{"formula": "Al1 B1 N1 P1", "sg": "P3m1", "case": "biaxially strained by -0.75% in the (0001) plane", "xc": "DFT-HSE06", "theoretical smallest direct gap [eV]": 2.301}
{"formula": "Co8 N1", "sg": "Fm-3m", "case": "under +3% shear between [001] and [110]", "xc": "DFT-PBEsol", "magnetic moment [μB per atom]": 1.22}
{"formula": "AgZnPO4", "sg": "I-4", "case": "+1.6% biaxial strain in the (001) plane, other dimensions held", "xc": "DFT-PBEsol", "remark": "without LO-TO splitting", "highest zone-center phonon [cm⁻¹]": 973}
{"formula": "Ag1 Hf2", "sg": "I4/mmm", "xc": "LAK", "density of states within about 0.2 eV of the Fermi level [states/eV per atom]": 0.324, "mean Fermi velocity [10⁵ m/s]": 5.562}
{"formula": "ordered Ga₀.₂₅Al₀.₇₅As₀.₂₅Sb₀.₇₅", "sg": "P3m1", "case": "uniaxial strain ∥ [0001]: +1.2%", "xc": "DFT-PBEsol", "energy relative to the unstrained cell [meV/atom]": 1.281, "uniaxial stress, positive in tension [GPa]": 1.260}
{"formula": "Ga3 Hf1 Pt3 Zr2", "sg": "Amm2", "xc": "BEEF-vdW", "volume [Å³ per atom]": 17.9}
{"formula": "Cu2 In1 Rh1", "sg": "P4/mmm", "xc": "DFT-PBEsol", "density of states within about 0.2 eV of the Fermi level [states/eV per atom]": 0.249, "mean Fermi velocity [10⁵ m/s]": 6.498, "shear modulus (Hill average) [GPa]": 70.50, "Young's modulus (Hill average) [GPa]": 185.2, "elastic constant C11 [GPa]": 235.1, "elastic constant C12 [GPa]": 152.9}
{"formula": "ordered HfS₁.₂₅Te₀.₇₅", "sg": "Pm", "xc": "rVV10", "remark": "without LO-TO splitting", "highest zone-center phonon [cm⁻¹]": 300}
{"formula": "Hf2 O1", "sg": "P-3m1", "case": "at the lattice parameters of Ti₂O", "xc": "DFT-r2SCAN", "mean distance to the nearest neighbour [Å]": 2.143, "mean distance from the Hf site to its 3 nearest neighbours [Å]": 2.143}
{"formula": "ordered LaSBr₀.₅I₀.₅", "sg": "Pmm2", "xc": "DSH+SOC", "theoretical smallest direct gap [eV]": 4.813}
{"formula": "ordered Sn₀.₁₂₅Ge₀.₁₂₅Si₀.₇₅", "sg": "Pm", "case": "under +0.75% shear between [100] and [001]", "xc": "CHGNet 0.3.0 (machine-learned potential)", "remark": "without LO-TO splitting", "highest zone-center phonon [cm⁻¹]": 384}
{"formula": "Ru1 Ta3", "sg": "P4/mmm", "xc": "OFR2", "density of states within about 0.2 eV of the Fermi level [states/eV per atom]": 0.420, "mean Fermi velocity [10⁵ m/s]": 5.682}